compound & symmetry & method & computed energy band gap [eV] \\
\hline
AsBrMg₂ & I4̄2d & r2SCAN & 2.02 \\